First-principles data

When Zn on C's site in 3C-SiC [F-43m] is calculated with DD-RSH-CAM, the d_min(Zn–C), q = +4 is 2.14 Å, the Δr(Zn) from the lattice site, q = +4 is 1.30 Å, the d_min(Zn–Si), q = +2 is 2.22 Å, the Δr(Zn) from the lattice site, q = +2 is 0.16 Å, the d_min(Zn–Si), q = +1 is 2.22 Å and the Δr(Zn) from the lattice site, q = +1 is 0.01 Å.
When the reaction CH2CO* → CHCO* + H* on Ni(111) is calculated with rev-vdW-DF2 (remark: this method missed its lab check), the Ea from the adsorbed reactant is 0.43 eV and the ETS relative to the gas-phase reactant is -0.97 eV.
We ran PBE0-D3(BJ)//ωB97X-D3(BJ) on gaseous LuI (name: lutetium monoiodide) (remark: not checked against measurements; includes a large, rough spin-orbit shift; more diffuse functions might bind the anion more) and found that its adiabatic EA is 0.56 eV.
We ran HSE06 on the B vacancy in c-BN (charge -2, spin 1/2, about C3v symmetry, nucleus: B with 4 N at 1.56 to 1.57 Å, 2.86 Å from the atom with the most spin, mean of 3 alike) (remark: in a test radical the isotropic part was over 25% off the all-electron value) and found that its smallest-magnitude ¹¹B A-tensor principal component is -0.55 MHz, its principal ¹¹B hyperfine coupling constant with the second-largest absolute value is -2.70 MHz, its principal ¹¹B hyperfine coupling constant with the largest absolute value is -3.17 MHz and its part of the ¹¹B hyperfine constant a_iso due to core-electron spin polarization is 0.23 MHz.
We ran LAK on r2SCAN geometries on a Ga atom (bonded to 5 O at 1.85 to 2.02 Å) in amorphous InGaZnO4 (defect-free, quenched sample 6) (remark: such values missed their lab check; a learned potential made the glass) and found that its nuclear quadrupole coupling constant C_Q of ⁷¹Ga is -8.4 MHz.
When a shorted capacitor of polar (Pca21) Hf0.5Zr0.5O2 (001) between W(110) electrodes (8 cation planes thick, ordered alloy, bcc W strained to fit the film, abrupt single-domain model, polarization counted from cubic fluorite, with 1/2 O added for each outermost cation at its top interface, at the bottom electrode) is calculated with r2SCAN+rVV10 (remark: this method missed its lab check; includes any change in the interface's bonding), the electron barrier change ΔΦn upon polarization switching (away from the electrode minus toward it) is -0.37 eV, the Φn(P away from electrode) − Φn(P toward electrode), scaled to a thick film is -0.36 eV and the λ_eff is -0.029 Å.
When SiHCl3(ads) on clean Co(0001) (coverage 1.19 per nm², reacted: split into SiCl2 (on Co), H (on Co) and Cl (on Co), 1 Si-H and 1 Si-Cl bonds opened) is calculated with r2SCAN+rVV10 (remark: this method missed its lab check; other products may be lower), the reactive chemisorption energy, gas-phase reference (negative = exothermic) is -2.53 eV.
We ran rev-vdW-DF2 on W_Al in CoAl(110) (Al/Co-terminated, site depth 4.1 Å) (remark: this method missed its lab check on pure metals) and found that its substitution energy of W for Al relative to bulk W and bulk Al is 1.51 eV.